| formula | case | method | remark | log10 of the net rate per site in s⁻¹, ignoring competing reactions (150 °C) | log10 of the net rate per site in s⁻¹, ignoring competing reactions (250 °C) | log10 of the net rate per site in s⁻¹, ignoring competing reactions (350 °C) |
|---|---|---|---|---|---|---|
| non-crystalline SiO2 with 4.1 surface OH groups per square nanometer | reaction [C4H9O3P]H* + HfCp(NMe2)3 → [C4H9O3P]Hf(C5H5)(NMe2)2* + HNMe2 (HfCp(NMe2)3 = (cyclopentadienyl)tris(dimethylamido)hafnium) at a full inhibitor layer of butylphosphonic acid (bound by BuPO3H2 + OH* → PC4H10O3* + H2O; 3.4 per nm²), less one molecule per cell,, 1.45 nm² cell, gas at 10 Pa | transition-state theory on optB88-vdW//r2SCAN+rVV10 | not checked against measurements; an upper limit; one patch of a glass that a learned potential made; the slab has a lower form; with estimated vibrations | 4.1 | 4.1 | 4.0 |